First-principles data

[r2SCAN+rVV10] ordered Cs1.5K0.5Po [P-4m2, no. 115]: nearest neighbours (Cs–Po) = 3.79 Å, nearest neighbours (K–Po) = 3.79 Å
[DFT (r2SCAN)] As1 N2 V4 Zn1 [P-6m2, no. 187]: nearest neighbours (V–N) = 2.00 Å, nearest neighbours (V–As) = 2.54 Å, nearest neighbours (V–Zn) = 2.73 Å
[r2SCAN+U] Fe1 H1 Li1 O7 P2 [P-1, no. 2]: nearest neighbours (H–O) = 1.02 Å, nearest neighbours (P–O) = 1.50 Å, nearest neighbours (Li–O) = 1.96 Å, nearest neighbours (Fe–O) = 2.00 Å
[DFT (r2SCAN)] K3 O9 Pu2 Y1 [P-3m1, no. 164]: nearest neighbours (Pu–O) = 2.01 Å, nearest neighbours (Y–O) = 2.25 Å, nearest neighbours (K–O) = 3.00 Å
[r2SCAN+rVV10] C8H10MnN4O6 [P21/c]: nearest neighbours (Mn–O) = 2.17 Å
[DFT (r2SCAN)] Cu1 Hf1 S2 Se1 Tl1 [Cmcm, no. 63]: nearest neighbours (Cu–S) = 2.27 Å, nearest neighbours (Cu–Se) = 2.45 Å, nearest neighbours (Hf–S) = 2.57 Å, nearest neighbours (Tl–Se) = 3.28 Å
[r2SCAN+rVV10] Al4 Br4 La5 [I4/mcm, no. 140]: nearest neighbours (Al–Al) = 2.65 Å, nearest neighbours (La–Br) = 3.14 Å
[r2SCAN+rVV10] Ca1 La3 N1 [Pm-3m, no. 221]: nearest neighbours (La–N) = 2.64 Å, nearest neighbours (Ca–La) = 3.73 Å
[DFT (r2SCAN)] Rb3Li2YF9 [P-3m1]: nearest neighbours (Li–F) = 1.96 Å, nearest neighbours (Y–F) = 2.16 Å, nearest neighbours (Rb–F) = 2.87 Å
[DFT (r2SCAN)] Ca1 Co2 In3 [Cmcm, no. 63]: nearest neighbours (Co–In) = 2.67 Å, nearest neighbours (Ca–Co) = 3.12 Å
[r2SCAN+rVV10] Ge1 Na2 Pu1 Se4 [P2/m, no. 10]: nearest neighbours (Pu–Se) = 2.79 Å, nearest neighbours (Ge–Se) = 2.80 Å, nearest neighbours (Na–Se) = 2.99 Å
[DFT (r2SCAN)] KCN [Cc]: nearest neighbours (C–N) = 1.17 Å, nearest neighbours (K–N) = 2.84 Å
[DFT (r2SCAN)] Cu3PdO6 [P2/m]: nearest neighbours (Cu–O) = 1.76 Å, nearest neighbours (Pd–O) = 1.98 Å
[r2SCAN+rVV10] K1 S1 Se1 Sm1 [R3m, no. 160]: nearest neighbours (Sm–S) = 2.83 Å, nearest neighbours (Sm–Se) = 2.92 Å, nearest neighbours (K–S) = 3.21 Å
[DFT (r2SCAN)] Ce1 Na2 P2 [P-3m1, no. 164]: nearest neighbours (Na–P) = 2.82 Å, nearest neighbours (Ce–P) = 2.90 Å
[DFT (r2SCAN)] Ga3 Ru1 Sc2 [R-3m, no. 166]: nearest neighbours (Ru–Ga) = 2.60 Å, nearest neighbours (Sc–Ga) = 3.01 Å
[DFT (r2SCAN)] Au1 Pd1 Sr1 [C2/m, no. 12]: nearest neighbours (Pd–Pd) = 2.67 Å, nearest neighbours (Pd–Au) = 2.70 Å, nearest neighbours (Sr–Pd) = 3.20 Å
[DFT (r2SCAN)] Cu5 Pt6 [P1, no. 1]: nearest neighbours (Cu–Cu) = 2.58 Å, nearest neighbours (Pt–Cu) = 2.59 Å
[DFT (r2SCAN)] Cu1 Fe3 [Cmmm, no. 65]: nearest neighbours (Cu–Cu) = 2.46 Å, nearest neighbours (Fe–Fe) = 2.46 Å
[DFT (r2SCAN)] BaPd2Ge2 [Cmcm]: nearest neighbours (Pd–Ge) = 2.47 Å, nearest neighbours (Ba–Ge) = 3.39 Å
[DFT (r2SCAN)] Ni6 Sb1 Zn1 [P-6m2, no. 187]: nearest neighbours (Ni–Ni) = 2.45 Å, nearest neighbours (Ni–Zn) = 2.55 Å, nearest neighbours (Ni–Sb) = 2.57 Å
[DFT (r2SCAN)] Ir1 Rh1 Sr2 [Amm2, no. 38]: nearest neighbours (Rh–Ir) = 2.40 Å, nearest neighbours (Sr–Rh) = 3.04 Å, nearest neighbours (Sr–Ir) = 3.06 Å
[r2SCAN+U] hexagonal ytterbium manganite [P63cm, no. 185]: nearest neighbours (Mn–O) = 1.88 Å, nearest neighbours (Yb–O) = 2.24 Å
[r2SCAN+rVV10] Cl4 In2 Zn1 [P21, no. 4]: nearest neighbours (Zn–Cl) = 2.24 Å, nearest neighbours (In–Cl) = 2.99 Å